crystal & symmetry & theory & peak electromechanical coupling k² of the shear thickness mode [%] & maximum e$_{31}$,f [C/m²] & max. energy harvesting FoM [GPa] \\
\hline
tetragonal TiNbO$_4$ & I4$_1$md, no. 109 & PBEsol+U & 1.5 & 1.44 & 2.2 \\
tetragonal ordered Ga$_{0.5}$Al$_{0.5}$Sb & P$\bar{4}$m2, no. 115 & r²SCAN+rVV10 and r²SCAN & 0.5 & 0.15 & 0.2 \\